Zr2NbCd3 intermetallic (space group P4/mmm) by DFT (r2SCAN) → incompressibility 89 GPa
CsCuSe4TiZn (space group Ama2) by HSEsol → heat of formation -1.09 eV per atom
Cd2SSe (space group P-4m2), temperature: 300 by hybrid DFT (HSE06) → largest eigenvalue of the κl tensor at room temperature (HSE06 + BTE) 11.81 W m-1 K-1, isotropic average of κl at room temperature in the absence of isotopic disorder (HSE06 Boltzmann transport calculation) 12.06 W m-1 K-1, relative contribution of four-phonon processes to the scattering of heat-carrying modes at room temperature, from the Boltzmann transport equation with HSE06 32.9 %, Λ at κ_cum/κL = 0.5 (HSE06 phonon BTE, 300 K) 349.5 nm, HSE06 lattice thermal conductivity in the a direction at room temperature from the phonon BTE 11.81 W m-1 K-1, phononic thermal conductivity κph parallel to the crystallographic b axis at room temperature from the BTE at the HSE06 level 11.81 W m-1 K-1
Se2S (space group P21/c), temperature: 900, bands: hse06, carriers: electrons, doping: 19 by strained cells' stresses (r2SCAN) → AMSET input longitudinal modulus 18 GPa
TlScS2 (space group R-3m) by G₀W₀@r2SCAN, with spin-orbit coupling where it matters, at 300 K → n-type DOS effective mass md* at the G₀W₀ level 1.66 m_e
Zn3In (space group Cmcm) by r2SCAN+rVV10 → ρ 7.47 g cm⁻³, formation energy with respect to competing phases 74 meV/atom, E_coh 1.85 eV per atom, DOS at the Fermi level 0.25 per eV per atom
Ca4Sc3N5 (space group R-3m) by DFT (PBEsol) → phonon-limited resistivity along the most conductive direction at room temperature 4.22 μΩ cm, ratio of the largest to the smallest principal resistivity 93.86, phonon-limited electrical resistivity at 77 K from the Ziman formula 0.42 μΩ cm, phonon-limited temperature coefficient of resistivity α (300 K) 0.442 % per K, Drude relaxation time at room temperature 148.6 fs, DFT-PBEsol intraband plasma frequency 2.29 eV
F9O6Y7 (space group P2/c), spin polarization neglected by DFT (r2SCAN) → average volume per atom 13.2 Å³ per atom
lithium oxide (Li9O4) (space group P-31m), element: O by harmonic phonons in HSE06 (as a correction to r2SCAN's) → lowest zone-center optical phonon frequency (HSE06, imaginary shown as negative) 202 1/cm, HSE06 highest zone-center phonon frequency without the non-analytical correction 660 1/cm, minimum phonon frequency over cell-doubling q-points from HSE06 (negative values denote imaginary frequencies) 123 1/cm, frequency of the most unstable phonon mode in HSE06 (negative, or 0 if all modes are stable) 0 1/cm, upper limit of the phonon spectrum calculated with HSE06 714 1/cm, average phonon frequency (HSE06) 425 1/cm
Al2O12Si3Sr3 (space group Ia-3d) by r2SCAN0 → computed Eg 7.61 eV
vanadium oxide (V2O5) (space group Ama2), (010) face by DFT (r2SCAN) (remark: may be polar) → surface formation energy 0.51 J m-2
tin fluoride (SnF3) (space group R-3c) by r2SCAN+rVV10 → a-axis plasma frequency 3.51 eV, plasma frequency ωp along b 3.51 eV, c-axis plasma frequency 3.55 eV, largest principal plasma frequency 3.55 eV